Computed values

Within GGA-PBE, a CsCl-type RhMg(110) slab (4.4 Å film) is found to have a γ$_{surf}$ of 1.46 J m-2.

Within LDA, a GeSnSSe(11$\bar{2}$0) slab in R3m (8.0 Å film) (remark: doubtful: it includes the strain energy of another functional's geometry) is found to have a γ$_{surf}$ of 0.46 J m-2.

a fluorite-type SrCl$_2$(110) slab in Fm$\bar{3}$m (22.0 Å film) was studied in GGA-PBEsol, where its γ$_{surf}$ equals 0.30 J m-2.

Within GGA-PBEsol, a Sr$_2$N(11$\bar{2}$0) slab in R$\bar{3}$m (3.8 Å film) is found to have a γ$_{surf}$ of 0.45 J m-2.

a PtZrSi(001) slab in Pnma (7.5 Å film) was studied in GGA-PBEsol, where its γ$_{surf}$ equals 2.54 J m-2.

Within PET-OMat-S (machine-learned potential), an AlFe$_3$(110) slab in Fm$\bar{3}$m (8.1 Å film) is found to have a γ$_{surf}$ of 2.13 J m-2.

a PbCoNb(110) slab in F$\bar{4}$3m (6.3 Å film) was studied in GGA-PBEsol, where its γ$_{surf}$ equals 2.06 J m-2.

Within WC, the (100) surface of Sr2GaSbO6 in I4/m (5.5 Å film) (remark: doubtful: it includes the strain energy of another functional's geometry) is found to have a γ$_{surf}$ of 1.09 J m-2.

an AuPd(110) slab in Pm$\bar{3}$m (13.7 Å film) was studied in LDA (VWN) (remark: doubtful: it includes the strain energy of another functional's geometry), where its γ$_{surf}$ equals 1.67 J m-2.

an InSc$_3$(111) slab in Pm$\bar{3}$m (10.3 Å film) was studied in GGA-PBEsol, where its γ$_{surf}$ equals 1.29 J m-2.

Within GGA-PBE, a ZrOSe(001) slab in P2$_1$3 (11.6 Å film) (remark: doubtful: it includes the strain energy of another functional's geometry) is found to have a γ$_{surf}$ of 1.20 J m-2.

a V$_4$Ta(110) slab in C2/m (4.1 Å film) was studied in PET-OMAD-S (machine-learned potential), where its γ$_{surf}$ equals 2.58 J m-2.